Formula & Space group & Functional & Modulus of rigidity [GPa] & Young's modulus [GPa] & experiment \\
\hline
InAgMg$_3$Ba & No. 187 & r2SCAN meta-GGA & 19 & 49 & - \\
RuCoP & No. 129 & r2SCAN meta-GGA & 78 & 212 & - \\
Ga$_8$Co$_5$ & No. 88 & r2SCAN meta-GGA & 46 & 123 & - \\
InPb$_2$TlSe$_4$ & No. 65 & r2SCAN meta-GGA & 24 & 61 & - \\
ordered Ge$_{0.25}$Si$_{0.75}$ & No. 115 & r2SCAN+rVV10 & 66 & 160 & - \\
NaCl-type TlBr & - & r2SCAN meta-GGA & 6 & 18 & TlBr (CsCl type, Pm-3m): shear modulus 8.96 GPa (single crystal, 298 K, Hill average of single-crystal constants, ultrasonic pulse); TlBr (Pm-3m): Young's modulus 24 GPa \\
Be$_2$Ni$_2$Si & No. 156 & r2SCAN meta-GGA & 96 & 242 & - \\
NbKSe$_2$ & No. 194 & r2SCAN+rVV10 & 43 & 106 & - \\
MgBeBN & P-3m1 & r2SCAN meta-GGA & 148 & 347 & - \\
PbPo & No. 194 & r2SCAN+rVV10 & 20 & 51 & - \\
BiKF4 & Pnma, #62 & r2SCAN meta-GGA & 20 & 53 & - \\
SnCa$_3$Br$_3$ & No. 221 & r2SCAN meta-GGA & 15 & 38 & - \\
ZnNi$_3$ & No. 221 & r2SCAN meta-GGA & 77 & 203 & - \\
Se$_2$O$_5$ & No. 14 & r2SCAN+D4 & 11 & 28 & - \\
HgAgPd$_2$ & No. 139 & DFT (PBEsol) & 42 & 115 & - \\
SnCd$_5$Cs$_2$Se$_8$ & No. 15 & r2SCAN+rVV10 & 10 & 27 & - \\
Sn$_3$NiCa & No. 107 & r2SCAN meta-GGA & 20 & 53 & - \\
CaP$_4$ & No. 14 & r2SCAN meta-GGA & 26 & 67 & - \\
AuZnCuI$_4$ & No. 82 & r2SCAN+rVV10 & 9 & 24 & - \\
CuNb2O6 & P222 & r2SCAN+U & 73 & 191 & - \\
Ca4Tm9O8H4F15 & P63mc & r2SCAN meta-GGA & 61 & 156 & - \\
TbAl & Pm-3m & r2SCAN meta-GGA & 38 & 95 & - \\
Ga$_3$Ni$_2$ & No. 164 & r2SCAN meta-GGA & 77 & 196 & - \\
ZnTeO$_4$ & No. 13 & r2SCAN meta-GGA & 67 & 175 & - \\